DFT results

[r²SCAN] NaCaZnSiC₆ (#156): ρ_calc = 2.76 g cm⁻³, E_hull (compound itself excluded from the hull) = 0 meV atom⁻¹, cohesive energy per atom = 5.66 eV atom⁻¹, density of states at the Fermi level = 0.18 per eV per atom
[r2SCAN+rVV10] Ni₂Pd₃Te₅Se₅ (#8): ρ_calc = 7.56 g cm⁻³, E_hull (compound itself excluded from the hull) = 33 meV atom⁻¹, cohesive energy per atom = 3.59 eV atom⁻¹, density of states at the Fermi level = 0.48 per eV per atom
[optB86b-vdW] ruthenium(VIII) oxide (RuO₄) (#15): ρ_calc = 3.55 g cm⁻³, E_hull (compound itself excluded from the hull) = 16 meV atom⁻¹ [expt.: density = 3.29 g/cm³ (monoclinic, 298 K)]
[r²SCAN] Hf₂In₂N (#164): ρ_calc = 10.97 g cm⁻³, E_hull (compound itself excluded from the hull) = 130 meV atom⁻¹, cohesive energy per atom = 5.26 eV atom⁻¹, density of states at the Fermi level = 0.50 per eV per atom
[r²SCAN] Zr₉SiTe₁₅ (#156): ρ_calc = 5.97 g cm⁻³, E_hull (compound itself excluded from the hull) = 96 meV atom⁻¹, cohesive energy per atom = 4.56 eV atom⁻¹, density of states at the Fermi level = 0.27 per eV per atom
[r²SCAN] Ca3ZnSi2 (Pnma): ρ_calc = 2.68 g cm⁻³, E_hull (compound itself excluded from the hull) = 47 meV atom⁻¹, cohesive energy per atom = 3.33 eV atom⁻¹, density of states at the Fermi level = 0.32 per eV per atom
[r2SCAN+rVV10] La₃Sc₂AsS₆ (#36): ρ_calc = 4.34 g cm⁻³, E_hull (compound itself excluded from the hull) = 110 meV atom⁻¹, cohesive energy per atom = 5.78 eV atom⁻¹
[r²SCAN] La₈Ti₇WMoSb₇O₄₈ (#149): ρ_calc = 5.64 g cm⁻³, E_hull (compound itself excluded from the hull) = 35 meV atom⁻¹, cohesive energy per atom = 6.03 eV atom⁻¹
[r²SCAN] Ni₃GeSi₅ (#129): ρ_calc = 5.36 g cm⁻³, E_hull (compound itself excluded from the hull) = 32 meV atom⁻¹, cohesive energy per atom = 4.88 eV atom⁻¹, density of states at the Fermi level = 0.25 per eV per atom
[r²SCAN] V₅Cu₄ (#69): ρ_calc = 7.54 g cm⁻³, cohesive energy per atom = 4.31 eV atom⁻¹, density of states at the Fermi level = 0.872 per eV per atom
[r2SCAN+rVV10] BeV₂Si₂₁O₄₈ (#5): ρ_calc = 2.73 g cm⁻³, E_hull (compound itself excluded from the hull) = 22 meV atom⁻¹, cohesive energy per atom = 6.47 eV atom⁻¹
[r²SCAN] Y₂CuPaO₆ (#166): ρ_calc = 6.63 g cm⁻³, E_hull (compound itself excluded from the hull) = 46 meV atom⁻¹, cohesive energy per atom = 6.95 eV atom⁻¹
[r²SCAN] rubidium hexafluoroantimonate (RbSbF₆) (#148): ρ_calc = 4.14 g cm⁻³, E_hull (compound itself excluded from the hull) = -272 meV atom⁻¹, cohesive energy per atom = 3.86 eV atom⁻¹
[r²SCAN] CaMg₃AlO₄N (#160): ρ_calc = 3.63 g cm⁻³, E_hull (compound itself excluded from the hull) = 152 meV atom⁻¹, cohesive energy per atom = 5.30 eV atom⁻¹
[r2SCAN+rVV10] KGaTe2 (I4/mcm): ρ_calc = 4.80 g cm⁻³, E_hull (compound itself excluded from the hull) = -54 meV atom⁻¹, cohesive energy per atom = 3.08 eV atom⁻¹
[r²SCAN] Al₇IrW₁₂O₄₈ (#1): ρ_calc = 5.27 g cm⁻³, E_hull (compound itself excluded from the hull) = 93 meV atom⁻¹, cohesive energy per atom = 6.31 eV atom⁻¹
[r2SCAN+U] La₃Bi₅O₁₂ (#2): ρ_calc = 7.68 g cm⁻³, E_hull (compound itself excluded from the hull) = 29 meV atom⁻¹
[r²SCAN] CrZr₃₁O₁₅N₃₃ (#1): ρ_calc = 5.74 g cm⁻³, E_hull (compound itself excluded from the hull) = 34 meV atom⁻¹
[r²SCAN] Mg3Pt5Be (P-62m): ρ_calc = 13.21 g cm⁻³, E_hull (compound itself excluded from the hull) = 35 meV atom⁻¹, cohesive energy per atom = 4.94 eV atom⁻¹, density of states at the Fermi level = 0.35 per eV per atom
[r²SCAN] Y₆Ni₂₃ (#225): ρ_calc = 7.83 g cm⁻³, E_hull (compound itself excluded from the hull) = 49 meV atom⁻¹, cohesive energy per atom = 4.82 eV atom⁻¹, density of states at the Fermi level = 0.78 per eV per atom
[r²SCAN] Ni₂GeTe (#156): ρ_calc = 7.59 g cm⁻³, E_hull (compound itself excluded from the hull) = 19 meV atom⁻¹, cohesive energy per atom = 4.10 eV atom⁻¹, density of states at the Fermi level = 0.44 per eV per atom
[r2SCAN+rVV10] Sr₂₄MoSi₇O₇N (#1): ρ_calc = 4.05 g cm⁻³, E_hull (compound itself excluded from the hull) = 99 meV atom⁻¹, cohesive energy per atom = 4.07 eV atom⁻¹
[r²SCAN] alpha-molybdic oxide: ρ_calc = 4.60 g cm⁻³, E_hull (compound itself excluded from the hull) = 28 meV atom⁻¹, cohesive energy per atom = 5.58 eV atom⁻¹ [expt.: density = 4.6 g/cm³ (orthorhombic), cohesive energy = 5.5367 eV per atom (rhombic, 0 K)]
[r²SCAN] NbSi₂N₄ (#194): ρ_calc = 4.50 g cm⁻³, cohesive energy per atom = 6.14 eV atom⁻¹
[r²SCAN] Sm3IrIn5 (P-62m): ρ_calc = 9.04 g cm⁻³, E_hull (compound itself excluded from the hull) = -22 meV atom⁻¹, density of states at the Fermi level = 0.38 per eV per atom
[r²SCAN] Ag3SbO4 (P41), no spin: ρ_calc = 7.58 g cm⁻³, cohesive energy per atom = 3.59 eV atom⁻¹
[r²SCAN] ScZrPt₂ (#225): ρ_calc = 11.98 g cm⁻³, cohesive energy per atom = 6.40 eV atom⁻¹, density of states at the Fermi level = 0.834 per eV per atom
[r2SCAN+rVV10] RbInTeSe (#69): ρ_calc = 5.10 g cm⁻³, cohesive energy per atom = 3.16 eV atom⁻¹
[r²SCAN] Pr₄Ru₃Rh₁₂Hg₉B₈ (#65): ρ_calc = 11.27 g cm⁻³, E_hull (compound itself excluded from the hull) = 28 meV atom⁻¹, density of states at the Fermi level = 0.34 per eV per atom
[r²SCAN] Fe₄SiSb₂ (#140): ρ_calc = 7.66 g cm⁻³, E_hull (compound itself excluded from the hull) = 221 meV atom⁻¹, cohesive energy per atom = 3.97 eV atom⁻¹, density of states at the Fermi level = 0.48 per eV per atom
[r²SCAN] W₃Al (#123): ρ_calc = 15.41 g cm⁻³, E_hull (compound itself excluded from the hull) = 214 meV atom⁻¹, cohesive energy per atom = 6.74 eV atom⁻¹, density of states at the Fermi level = 0.74 per eV per atom
[r²SCAN] Pt₂ZrIn (#194): ρ_calc = 13.21 g cm⁻³, E_hull (compound itself excluded from the hull) = 10 meV atom⁻¹, cohesive energy per atom = 5.82 eV atom⁻¹, density of states at the Fermi level = 0.52 per eV per atom